ωB97X-D3(BJ) gives the saddle point for the gas-phase MoO2F2 + TiCl4 → MoO2ClF + TiCl3F ligand-exchange reaction (singlet path, step 2 of 2) a Ti-F distance (bond that the reaction forms) of 1.96 Å and a Ti-F Mayer bond order (bond that the reaction forms) of 0.43.